{"compound": "Sc5Rh2In4", "space_group": "Pbam", "system": "r2SCAN structure, axes c < a < b", "method": "DFT (r2SCAN)", "ballistic conductance per unit area across the (111) plane [×10¹⁵ S/m²]": 0.411}
{"compound": "orthorhombic GeLuNi", "space_group": "No. 62", "system": "r2SCAN structure, axes b < a < c", "method": "DFT (r2SCAN)", "ballistic conductance per unit area across the (111) plane [×10¹⁵ S/m²]": 0.525}
{"compound": "orthorhombic AsGa2Rh5", "space_group": "No. 55", "system": "r2SCAN structure, axes c < a < b", "method": "DFT (r2SCAN)", "ballistic conductance per unit area across the (111) plane [×10¹⁵ S/m²]": 0.446}
{"compound": "tetragonal P2Ru2Sr", "space_group": "No. 139", "system": "r2SCAN structure", "method": "DFT (PBEsol)", "ballistic conductance per unit area across the (001) plane [×10¹⁵ S/m²]": 0.313, "ballistic conductance per unit area across the (100) plane [×10¹⁵ S/m²]": 0.374, "ballistic conductance per unit area across the (110) plane [×10¹⁵ S/m²]": 0.365, "ballistic conductance per unit area across the (101) plane [×10¹⁵ S/m²]": 0.380, "ballistic conductance per unit area across the (111) plane [×10¹⁵ S/m²]": 0.366}
{"compound": "Al6Re", "space_group": "Cmcm", "method": "TASK", "remark": "not checked against measurements", "ballistic conductance per unit area across the (001) plane [×10¹⁵ S/m²]": 0.316, "ballistic conductance per unit area across the (100) plane [×10¹⁵ S/m²]": 0.185, "ballistic conductance per unit area across the (010) plane [×10¹⁵ S/m²]": 0.281, "ballistic conductance per unit area across the (110) plane [×10¹⁵ S/m²]": 0.234, "ballistic conductance per unit area across the (101) plane [×10¹⁵ S/m²]": 0.238, "ballistic conductance per unit area across the (011) plane [×10¹⁵ S/m²]": 0.281}
{"compound": "tetragonal Cu2Ge2Sr", "space_group": "No. 139", "system": "r2SCAN structure", "method": "r2SCAN with spin–orbit coupling", "ballistic conductance per unit area across the (001) plane [×10¹⁵ S/m²]": 0.651, "ballistic conductance per unit area across the (100) plane [×10¹⁵ S/m²]": 0.536, "ballistic conductance per unit area across the (110) plane [×10¹⁵ S/m²]": 0.528, "ballistic conductance per unit area across the (101) plane [×10¹⁵ S/m²]": 0.558, "ballistic conductance per unit area across the (111) plane [×10¹⁵ S/m²]": 0.539}
{"compound": "TiIrSi", "space_group": "Pnma", "system": "r2SCAN structure, axes b < a < c", "method": "r2SCAN with spin–orbit coupling", "ballistic conductance per unit area across the (111) plane [×10¹⁵ S/m²]": 0.398}
{"compound": "orthorhombic Ge4La3Li4", "space_group": "No. 71", "system": "r2SCAN structure, axes a < b < c", "method": "LAK", "ballistic conductance per unit area across the (001) plane [×10¹⁵ S/m²]": 0.173, "ballistic conductance per unit area across the (100) plane [×10¹⁵ S/m²]": 0.266, "ballistic conductance per unit area across the (010) plane [×10¹⁵ S/m²]": 0.127, "ballistic conductance per unit area across the (110) plane [×10¹⁵ S/m²]": 0.242, "ballistic conductance per unit area across the (101) plane [×10¹⁵ S/m²]": 0.263, "ballistic conductance per unit area across the (011) plane [×10¹⁵ S/m²]": 0.156}
{"compound": "orthorhombic InPdSr", "space_group": "No. 62", "system": "r2SCAN structure, axes b < a < c", "method": "hybrid DFT (HSE06)", "ballistic conductance per unit area across the (111) plane [×10¹⁵ S/m²]": 0.457}
{"compound": "antifluorite PRh2", "method": "DFT (PBEsol)", "remark": "not checked against measurements", "ballistic conductance per unit area across the (001) plane [×10¹⁵ S/m²]": 0.804, "ballistic conductance per unit area across the (110) plane [×10¹⁵ S/m²]": 0.778, "ballistic conductance per unit area across the (111) plane [×10¹⁵ S/m²]": 0.789, "ballistic conductance per area, mean over all planes [×10¹⁵ S/m²]": 0.787}
{"compound": "orthorhombic B6C3Nb7", "space_group": "No. 65", "system": "r2SCAN structure, axes a < c < b", "method": "DFT (r2SCAN)", "ballistic conductance per unit area across the (001) plane [×10¹⁵ S/m²]": 0.341, "ballistic conductance per unit area across the (100) plane [×10¹⁵ S/m²]": 0.355, "ballistic conductance per unit area across the (010) plane [×10¹⁵ S/m²]": 0.174, "ballistic conductance per unit area across the (110) plane [×10¹⁵ S/m²]": 0.353, "ballistic conductance per unit area across the (101) plane [×10¹⁵ S/m²]": 0.343, "ballistic conductance per unit area across the (011) plane [×10¹⁵ S/m²]": 0.341}
{"compound": "Li2Ni12P7", "space_group": "P-6", "system": "r2SCAN structure", "method": "DFT (PBEsol)", "ballistic conductance per unit area across the (0001) plane [×10¹⁵ S/m²]": 0.544, "ballistic conductance per unit area across the (10-10) plane [×10¹⁵ S/m²]": 0.333, "ballistic conductance per unit area across the (11-20) plane [×10¹⁵ S/m²]": 0.333, "ballistic conductance per unit area across the (10-11) plane [×10¹⁵ S/m²]": 0.508}
{"compound": "MoPt2", "space_group": "Immm", "system": "r2SCAN structure, axes a < b < c", "method": "DFT (r2SCAN)", "remark": "the lattice has imaginary phonons at 295 K in one or more functionals", "ballistic conductance per unit area across the (001) plane [×10¹⁵ S/m²]": 0.611, "ballistic conductance per unit area across the (100) plane [×10¹⁵ S/m²]": 1.23, "ballistic conductance per unit area across the (010) plane [×10¹⁵ S/m²]": 0.762, "ballistic conductance per unit area across the (110) plane [×10¹⁵ S/m²]": 1.09, "ballistic conductance per unit area across the (101) plane [×10¹⁵ S/m²]": 1.19, "ballistic conductance per unit area across the (011) plane [×10¹⁵ S/m²]": 0.733}
{"compound": "HfPtSi", "space_group": "Pnma", "system": "r2SCAN structure, axes b < a < c", "method": "LAK", "remark": "its Fermi surface is small, so slight doping could change this greatly", "ballistic conductance per unit area across the (001) plane [×10¹⁵ S/m²]": 0.0391, "ballistic conductance per unit area across the (100) plane [×10¹⁵ S/m²]": 0.0386, "ballistic conductance per unit area across the (010) plane [×10¹⁵ S/m²]": 0.0578, "ballistic conductance per unit area across the (110) plane [×10¹⁵ S/m²]": 0.0549, "ballistic conductance per unit area across the (101) plane [×10¹⁵ S/m²]": 0.0392, "ballistic conductance per unit area across the (011) plane [×10¹⁵ S/m²]": 0.0545}
{"compound": "tetragonal AsPt5Zn", "space_group": "No. 123", "system": "r2SCAN structure", "method": "DFT (r2SCAN)", "ballistic conductance per unit area across the (001) plane [×10¹⁵ S/m²]": 0.485, "ballistic conductance per unit area across the (100) plane [×10¹⁵ S/m²]": 0.497, "ballistic conductance per unit area across the (110) plane [×10¹⁵ S/m²]": 0.509, "ballistic conductance per unit area across the (101) plane [×10¹⁵ S/m²]": 0.505, "ballistic conductance per unit area across the (111) plane [×10¹⁵ S/m²]": 0.511}
{"compound": "orthorhombic GeLuRu", "space_group": "No. 62", "system": "r2SCAN structure, axes b < a < c", "method": "LAK", "ballistic conductance per unit area across the (001) plane [×10¹⁵ S/m²]": 0.491, "ballistic conductance per unit area across the (100) plane [×10¹⁵ S/m²]": 0.345, "ballistic conductance per unit area across the (010) plane [×10¹⁵ S/m²]": 0.624, "ballistic conductance per unit area across the (110) plane [×10¹⁵ S/m²]": 0.563, "ballistic conductance per unit area across the (101) plane [×10¹⁵ S/m²]": 0.433, "ballistic conductance per unit area across the (011) plane [×10¹⁵ S/m²]": 0.608}